DFT results

PBEsol+DMFT at 600 K with J = 0.41 eV and a fixed double counting, paramagnetic predicts that FePdP (Pnma) (j: 0.41, double counting: fixed, kelvin: 600) has a paramagnet's gap by DMFT of 0.0 eV, a mass enhancement by DMFT of 1.5, an electronic heat capacity coefficient γ by DMFT, per formula unit of 15.3 mJ/(mol K²), a paramagnet's largest lasting local moment along one axis by DMFT of 0.4 μB and a largest instantaneous local moment along one axis by DMFT of 1.62 μB. PBEsol+DMFT at 600 K, paramagnetic predicts that NaNi2O4 (C2/m) (double counting: following, kelvin: 600) has a paramagnet's gap by DMFT of 0.0 eV, a mass enhancement by DMFT of 1.9, an electronic heat capacity coefficient γ by DMFT, per formula unit of 42.1 mJ/(mol K²), a paramagnet's largest lasting local moment along one axis by DMFT of 0.5 μB and a largest instantaneous local moment along one axis by DMFT of 1.27 μB. PBEsol+DMFT at 600 K with J = 0 eV and a fixed double counting, paramagnetic predicts that Co<sub>7</sub>Ni<sub>3</sub>Ga<sub>4</sub> (R3, no. 146) (j: 0.0, double counting: fixed, kelvin: 600) has a paramagnet's gap by DMFT of 0.0 eV, a mass enhancement by DMFT of 1.7, an electronic heat capacity coefficient γ by DMFT, per formula unit of 91.1 mJ/(mol K²), a paramagnet's largest lasting local moment along one axis by DMFT of 0.3 μB and a largest instantaneous local moment along one axis by DMFT of 1.29 μB. PBEsol+DMFT at 600 K, paramagnetic predicts that B2 MnZn (double counting: following, kelvin: 600) has a paramagnet's gap by DMFT of 0.0 eV, a paramagnet's largest lasting local moment along one axis by DMFT of 3.4 μB and a largest instantaneous local moment along one axis by DMFT of 3.57 μB. PBEsol+DMFT at 600 K, paramagnetic predicts that Rb<sub>2</sub>FeO<sub>3</sub> (C2/c, no. 15) (double counting: following, kelvin: 600) has a paramagnet's gap by DMFT of 0.9 eV, a paramagnet's largest lasting local moment along one axis by DMFT of 3.8 μB and a largest instantaneous local moment along one axis by DMFT of 3.89 μB. PBEsol+DMFT at 600 K with U = 5.8 eV, paramagnetic gives MnVO<sub>3</sub> (R-3, no. 148) (u: 5.8, double counting: following, kelvin: 600) a paramagnet's gap by DMFT of 0.0 eV, a paramagnet's largest lasting local moment along one axis by DMFT of 4.7 μB and a largest instantaneous local moment along one axis by DMFT of 4.76 μB. PBEsol+DMFT at 600 K, paramagnetic gives CaMoO<sub>3</sub> (Pnma, no. 62) (double counting: following, kelvin: 600) a paramagnet's gap by DMFT of 0.0 eV, a mass enhancement by DMFT of 2.1, an electronic heat capacity coefficient γ by DMFT, per formula unit of 15.5 mJ/(mol K²), a paramagnet's largest lasting local moment along one axis by DMFT of 1.0 μB and a largest instantaneous local moment along one axis by DMFT of 1.91 μB. PBEsol+DMFT at 600 K with J = 0.35 eV and a fixed double counting, paramagnetic predicts that TiVAs<sub>2</sub> (P-3m1, no. 164) (j: 0.35, double counting: fixed, kelvin: 600) has a paramagnet's gap by DMFT of 0.0 eV, a mass enhancement by DMFT of 1.5, an electronic heat capacity coefficient γ by DMFT, per formula unit of 13.3 mJ/(mol K²), a paramagnet's largest lasting local moment along one axis by DMFT of 0.6 μB and a largest instantaneous local moment along one axis by DMFT of 1.87 μB. PBEsol+DMFT at 600 K, paramagnetic gives KTcO<sub>3</sub> (Pm-3m, no. 221) (double counting: following, kelvin: 600) a paramagnet's gap by DMFT of 0.0 eV, a mass enhancement by DMFT of 1.4, an electronic heat capacity coefficient γ by DMFT, per formula unit of 6.7 mJ/(mol K²), a paramagnet's largest lasting local moment along one axis by DMFT of 0.4 μB and a largest instantaneous local moment along one axis by DMFT of 1.80 μB. PBEsol+DMFT at 600 K with a fixed double counting, paramagnetic predicts that VCrRh6 (P-6m2) (double counting: fixed, kelvin: 600) has a paramagnet's gap by DMFT of 0.0 eV, a mass enhancement by DMFT of 1.4, an electronic heat capacity coefficient γ by DMFT, per formula unit of 20.9 mJ/(mol K²), a lasting local moment by DMFT of 0.9 μB and an instantaneous local moment by DMFT of 2.41 μB. PBEsol+DMFT at 600 K with a fixed double counting, paramagnetic gives K<sub>2</sub>CoO<sub>3</sub> (Cmcm, no. 63) (double counting: fixed, kelvin: 600) a paramagnet's gap by DMFT of 0.0 eV, a mass enhancement by DMFT of 3.8, an electronic heat capacity coefficient γ by DMFT, per formula unit of 45.8 mJ/(mol K²), a paramagnet's largest lasting local moment along one axis by DMFT of 1.3 μB and a largest instantaneous local moment along one axis by DMFT of 1.78 μB. PBEsol+DMFT at 600 K, paramagnetic predicts that KMnO2 (Pmc21) (double counting: following, kelvin: 600) has a paramagnet's gap by DMFT of 2.2 eV, a paramagnet's largest lasting local moment along one axis by DMFT of 3.9 μB and a largest instantaneous local moment along one axis by DMFT of 4.00 μB.